LuVNO (space group P4/mmm) ((001)-plane biaxial strain: +3%) was studied in HSE06, where its lattice strain Δd/d0 of the (001) planes equals -0.881 %.
Within HSE06, Hg2Zn5S7 (space group I-4m2) ((001)-plane biaxial strain: -1%) is found to have a lattice strain Δd/d0 of the (001) planes of 1.217 %.
Sn4S2OSe3Te2 (space group Pm) (+2.4% biaxial strain in the (001) plane) was studied in r2SCAN+rVV10, where its lattice strain Δd/d0 of the (001) planes equals -2.222 %.
Ba2IrO4 (space group I4/mmm) (+2% biaxial strain in the (001) plane) was studied in r2SCAN, where its lattice strain Δd/d0 of the (001) planes equals -1.201 %.
Ba2FeTaO6 (space group P4/mmm) ((001)-plane biaxial strain: +0.8%) was studied in r2SCAN (remark: not the ground state), where its lattice strain Δd/d0 of the (001) planes equals -0.761 %.
Ta3Ru (space group P4/mmm) ((001)-plane biaxial strain: +1.5%) was studied in r2SCAN, where its lattice strain Δd/d0 of the (001) planes equals -1.357 %.
Ir5CuAl4 (space group P4/mmm) ((001)-plane biaxial strain: -0.5%) was studied in r2SCAN, where its lattice strain Δd/d0 of the (001) planes equals 0.440 %.
Within r2SCAN, Sr2CuPd3P4 (space group P-4m2) ((001)-plane biaxial strain: -3%) is found to have a lattice strain Δd/d0 of the (001) planes of 3.471 %.